DFT results

anti-rutile dititanium nitride, biaxially strained by +2.4% in the (110) plane
functional: r2SCAN
strain along the (110) plane normal: -1.199 %